## indium gallium zinc oxide in R3m, Er-for-Zn substitution, ordered structure, +1 charge state
r²SCAN results
off-centre shift of erbium relative to the lattice site: 0.02 Å

## clean (100)-oriented TiN surface, reaction Mo(PhEt)2 → Mo(PhEt)* + PhEt* (Mo(PhEt)2 = bis(ethylbenzene)molybdenum) at a full inhibitor layer of aniline (bound by aniline → C6H6N* + ½ H2; 4.5 per nm²), less one molecule per cell,, 1.78 nm² periodic slab, gas held at 10 Pa
transition-state theory on optB88-vdW//r²SCAN+rVV10 results
remark: not checked against measurements; from a constrained structure, not a true saddle; with estimated vibrations
log10[k(250 °C)/s⁻¹] for the adsorbed precursor state reacting: -37.8

## H-loss step HCHO* → HCO* + H* on the ScSi(010) slab (Sc/Si-terminated, bulk cell edges c < a < b)
harmonic transition-state theory on optB88-vdW//rev-vdW-DF2 results
remark: the same calculation in rev-vdW-DF2 missed its lab check on barriers; the program warned about an electronic state
log10 of the reverse reaction rate per site in s⁻¹ at unit coverages and 300 °C: 6.0

## a free-standing (111) film of 8 cation layers cut from cubic (Fm-3m) HfO2, bare, held to its symmetry
r²SCAN+rVV10 results
remark: not checked against measurements; keeps its phase only while its symmetry is held
average Bader charge per cation in cation layer 1 from each surface, both sides averaged: 2.68 e
average Bader charge per cation in cation layer 2 from each surface, both sides averaged: 2.70 e
average Bader charge per cation in cation layer 3 from each surface, both sides averaged: 2.70 e
average Bader charge per cation in cation layer 4 from each surface, both sides averaged: 2.70 e

## Mo(110) with adsorbed TiBr$_4$ and no other surface species or termination layer, not dissociated, surface concentration 0.89E14 cm-2
r²SCAN+rVV10 results
remark: this method missed its lab check; partly dissociated, with a bond stretched by over 18%; at best metastable, as a reacted form is lower in r2SCAN+rVV10
adsorption energy (negative if bound): -4.80 eV

## gallium(III) nitride, Hf-for-Ga substitution neighboring a Ga vacancy, in the lowest-lying minimum on its diffusion path
r²SCAN results
remark: a rival form or path lies close; not checked against measurements
ΔV$_{rel}$ (q = -2, E$_F$ = E$_V$): 7.7 Å^3
V$_{rel}$ (q = -2, E$_F$ = CBM): -3.7 Å^3

## CHCOH* fragmentation step giving COH* + CH* on an Rh(111) slab
optB88-vdW//rev-vdW-DF2 results
remark: not checked against measurements
reaction energy for separately adsorbed reactants and products: -0.51 eV

## short-circuited RhAl/KNbO$_3$/RhAl (001) heterostructure with Rh-terminated RhAl and with KNbO$_3$ in the tetragonal P4mm phase, ferroelectric thickness 17 cation layers, KO terminal planes, CsCl-structure RhAl contacts strained to match the film, ideally abrupt interfaces, one domain
LDA on r²SCAN+rVV10 geometries results
remark: the same calculation in r2SCAN+rVV10 missed its lab check; the electrode is strained by up to 5.6%; carriers spilled into the film in r2SCAN+rVV10, so barriers and fields reflect a pinned band edge, not the interface; includes any change in the interface's bonding
Δφ$_{Bn}$ on switching P from pointing toward the electrode to pointing away from it: 0.78 eV

## decomposition of surface-bound CH$_2$N to surface-bound HCN and hydrogen adatom on Ni(111)
harmonic transition-state theory on r²SCAN+rVV10//rev-vdW-DF2 results
remark: the same calculation in rev-vdW-DF2 missed its lab check on barriers
log10 k$_{fwd}$ (s⁻¹) at 200 °C: 5.7
log10 k$_{fwd}$ (s⁻¹) at 300 °C: 7.0
log10 k$_{fwd}$ (s⁻¹) at 400 °C: 8.0
log10 of the reverse reaction rate per site in s⁻¹ at unit coverages and 300 °C: 4.6

## α-SiO$_2$(0001) (quartz) with 9.7 geminal Si–OH groups per nm², C atom (in C12H33HfN4; bonded to 3 H and C; C-C 1.53 Å; one of 3 alike) of reacted Hf(NEtMe)4 (turned into C12H33HfN4 (with H from the slab, on O)), 0.70 nm⁻² coverage
r²SCAN+rVV10 results
remark: other products may be lower
carbon–hydrogen bond length: 1.09 Å
height along the surface normal, measured from the adsorbate-free slab's topmost heavy atom: 6.5 Å

## loss of one H from SiHOC(CH$_3$)(CHC(CH$_3$)(O))* to form SiOC(CH$_3$)(CHC(CH$_3$)(O))* and H* on mixed Ni/Si-terminated NiSi(111)
harmonic transition-state theory on optB88-vdW//rev-vdW-DF2 results
remark: the same calculation in rev-vdW-DF2 missed its lab check on barriers; the surface itself rearranges; the saddle has no imaginary mode on a rigid slab; the saddle is mainly another motion than the bond's breaking
log10 of the reverse reaction rate per site in s⁻¹ at unit coverages and 300 °C: 3.0

## Si dangling bond (backed by three Si) with added H near the interface of SiO2 on Si(001) (model 3), depth in Si = 0.9 Å, relative to interface 2
HSE06 results
remark: one site in one model; a lower structure may be missing; this method missed its lab check
passivation energy relative to H$_2$ molecules (negative if exothermic) with the Fermi level at Si midgap: -1.10 eV

## CH$_2$C(C)C(C)CH$_2$* dissociation to 2 CH$_2$CC* on Ru(10$\bar{1}$5)
rev-vdW-DF2 results
remark: not checked against measurements
reaction energy for separately adsorbed reactants and products: -0.51 eV

## bare bixbyite-type Y$_2$O$_3$(111), ligand transfer O* + Hacac → O-H* + acac*, which hands acac to a top Y atom (originally bonded to 5 O), 1.94 nm^2 surface supercell
r²SCAN+rVV10 results
remark: not checked against measurements
initial-state adsorption energy E$_{ads}$ (negative values indicate binding): -1.67 eV
energy of reaction, separated reactants to product: -2.59 eV
reaction energy (from the separated reactants to the product, in the surface's lowest form found): -3.22 eV

## H-passivated Si$_{0.75}$Ge$_{0.25}$(001)-(2×1) strained to the Si lattice constant (−1.0%), reaction SiH4(g) + H* → SiH3* + H2(g) (exchange with a surface group; the molecule's Si atom gives one of its own H atoms to the leaving group, and takes the surface's) at a surface Si atom, periodic surface cell, 2.36 nm²
ωB97M-V//r²SCAN+rVV10 with a CCSD(T) cluster correction results
remark: not checked against measurements; one random arrangement of the alloy
binding energy before reaction (negative if bound): -0.26 eV
reaction energy from separated reactants to separated products: -0.14 eV
energy of the adsorbed products relative to the separated reactants, before desorption: -0.18 eV
desorption energy of the gaseous product: 0.03 eV

## amorphous Ga-Zn mixed oxide with a molar Ga-to-Zn ratio of 1:5, Zn atom (neighbours O at 1.93, 1.99, 2.02 and 2.05 Å; nearest metal Zn at 2.96 Å; 2.33 Å from the defect) at interstitial H (charge +1; as a hydroxyl; nearest metals Zn at 2.3 Å, Zn at 2.4 Å, Zn at 2.5 Å, Zn at 2.7 Å and Zn at 2.7 Å)
r²SCAN results
remark: not checked against measurements; a learned potential made the glass; includes a lasting rearrangement of the glass; without the cell's charged background, about 0.2 eV higher per unit of positive charge; with the core hole its sign may differ
initial-state Zn 1s core-level shift (CLS) from the mean Zn binding energy in the defect-free film: 0.36 eV
defect-induced initial-state shift in the Zn 1s binding energy of the same atom: 0.37 eV

## gas-phase dissociative ionization e⁻ + AsH(NMe2) → As(NMe2) + H⁺ + 2 e⁻
CCSD(T)//ωB97X-D3(BJ) results
remark: not checked against measurements; a ground state's spin is unsure
thermochemical onset at 0 K: 16.51 eV

## single Ru adatom on one layer of pseudomorphic Co on Cu(100)
RPBE results
remark: the same calculation in r2SCAN+rVV10 missed its lab check on metal adatoms; the adatom is metastable, as it's lower once it enters or rearranges the surface; the added element's arrangement is assumed
atomic adsorption energy with respect to the isolated atom (negative means binding): -5.092 eV

## amorphous Si2N2O with 1.7 NH2, 3.4 OH and 3.4 NH per nm², surface N atom (bonded to 2 H and 2 Si; donating an H bond to Cl, donating an H bond to N; 2.1 Å below the adsorbate-free surface's top heavy atom) beside reacted HCl (split into Cl (with no bond to the surface) and H (on N)), 0.85 nm⁻² coverage
r²SCAN+rVV10 results
remark: one small patch, and a learned potential made the glass; the surface is metastable, as it has a lower form; other products may be lower
d$_{min}$(N–H): 1.03 Å
longest N–H bond length: 1.08 Å
nitrogen–silicon bond length: 1.79 Å
H···N distance of the donated hydrogen bond: 2.01 Å
H···Cl distance of the donated hydrogen bond: 1.91 Å

## gaseous IrO2H2, name: dihydridodioxoiridium
CCSD(T)//ωB97X-D3(BJ) results
remark: not checked against measurements; a ground state's spin is unsure
EA_ad: 1.75 eV

## amorphous 1:3:2 indium-gallium-zinc oxide, Zn atom (bonded to 4 O; 2.67 Å from the defect) at an O vacancy holding one H (charge -1; as H on metal; the missing O was bonded to 1 In, 1 Ga and 1 Zn; nearest metals Zn at 1.5 Å, Ga at 1.6 Å, In at 2.4 Å, Ga at 3.1 Å and Zn at 3.3 Å)
LAK on r²SCAN geometries results
remark: such values missed their lab check; a learned potential made the glass; the structure isn't a minimum in HSE06; metals trap two of the electrons, and in HSE06 such forms are almost never as stable as charge +1
zinc-67 quadrupolar coupling C_Q: -12.2 MHz

## cation-deficient rocksalt Al$_{0.75}$Sc$_{0.25}$N with 18.8% Hf and 6.25% compensating vacancies on the cation sublattice, fully relaxed, single Al$_{24}$Sc$_{12}$Hf$_9$N$_{48}$ SQS
r²SCAN+rVV10 results
volume/cation: 19.78 Å^3

## aqueous cleavage of the Si-O bond of Si(CH3)2(CH2OC(O)(C(CH3)(=CH2)))-OCH3 by acid hydrolysis with H3O⁺, explicit solvation by 3 further H2O, 1 mol dm⁻³ etchant, by an associative mechanism
ωB97M-V/SMD//B3LYP-D4 results
remark: this method missed its lab check
Gibbs free energy of activation ΔG‡ at 25 °C for the greatest climb from the reactants or any previously reached minimum: 55.6 kJ mol⁻¹
log10(k$_{Eyring}$/s⁻¹) per bond at 25 °C with 1 mol/L etchant: 3.0
log k$_2$ (Eyring, per bond, k$_2$ in M⁻¹ s⁻¹, 25 °C, infinite dilution): 3.0

## monoclinic (P21/c) HfO2 with Y on 6.25% of the cation sites and compensating vacancies on 1.56% of the O sites, with the dopants filling adjacent cation planes in turn, normal to the polar phase's c axis, stress-free, Hf30Y2O63 cell
r²SCAN results
remark: not checked against measurements
theoretical energy gap (counting any defect levels): 4.1 eV

## oxidative addition reaction IrCl(CO)2 + HCl → IrHCl2(CO)2 in the gas phase
transition-state theory with Eckart tunneling on r²SCAN-D4//ωB97X-D3(BJ) results
remark: the same calculation in ωB97M-V missed its lab check on rates; overstated, as the saddle lies below the reactants; may be far slower at low pressure
log10 of the bimolecular rate constant in cm³/(molecule·s) at 100 °C (high-pressure limit): -9.5
log10 of the bimolecular rate constant in cm³/(molecule·s) at 200 °C (high-pressure limit): -9.8
log10 of the bimolecular rate constant in cm³/(molecule·s) at 300 °C (high-pressure limit): -10.3
log10 of the bimolecular rate constant in cm³/(molecule·s) at 400 °C (high-pressure limit): -10.7

## initially clean Si(100)-p(2×2) with buckled dimers after adsorption of 8.5 Cl atoms per nm², reaction Cl(g) → Cl(surface), 1.18 nm^2 surface supercell
HSE06//r²SCAN+rVV10 results
remark: r2SCAN+rVV10 missed its lab check on metals; a rebuilt layer, which a real surface needn't reach
coverage-averaged reaction energy, 0 → this coverage: -3.56 eV

## the gas-phase dissociation RuI2(CO)2 → RuI(CO)2 + I
ωB97M-V//ωB97X-D3(BJ) results
remark: not checked against measurements
bond cleavage energy at 0 K: 1.91 eV

## gas-phase ion-pair formation e⁻ + SiH2(NHMe2) → SiH(NHMe2)⁺ + H⁻ + e⁻
r²SCAN-D4//ωB97X-D3(BJ) results
remark: not checked against measurements
thermochemical onset at 0 K: 8.78 eV

## Ca-doped tetragonal (P42/nmc) Hf$_{0.5}$Zr$_{0.5}$O$_2$ with Ca on 3.12% of cation sites and compensating vacancies on 1.56% of O sites, on a (001) polar-phase template at -1% epitaxial strain, in its own energetically favored orientation, one Zr$_{16}$Hf$_{15}$CaO$_{63}$ quasirandom configuration
HSE06 on r²SCAN+rVV10 geometries results
remark: not checked against measurements
theoretical energy gap (counting any defect levels): 5.6 eV

## aqueous cleavage of the Si-O bond of SiF3-OSO2OH (a cluster model of SiO2 in sulfuric acid) by F⁻, 1 M etchant, 3 more waters treated explicitly, associative channel, distinct from the lowest-lying path found
r²SCAN-D4/SMD//B3LYP-D4 results
remark: this method missed its lab check
Gibbs free energy of activation ΔG‡ at 25 °C for the greatest climb from the reactants or any previously reached minimum: 20.4 kJ mol⁻¹

## TaBr$_5$···N$_2$H$_4$ precursor complex on the gas-phase protolysis pathway to Ta(NH$_2$NH)Br$_4$ + HBr, spin singlet
r²SCAN-D4//ωB97X-D3(BJ) results
remark: not checked against measurements
H − H(separated reactants) at 298 K: -119.9 kJ mol⁻¹

## decomposition of surface-bound C$_2$H$_5$ to surface-bound CH$_3$CH and hydrogen adatom on Ir(211)
rev-vdW-DF2 results
breaking C-H bond distance at the TS: 1.54 Å
magnitude of the imaginary vibrational wavenumber at the saddle point, slab kept rigid: 730 cm⁻¹
net charge on the adsorbate at the saddle point (Bader partitioning): -0.11 e
zero-point vibrational energy correction to the forward reaction barrier: -0.09 eV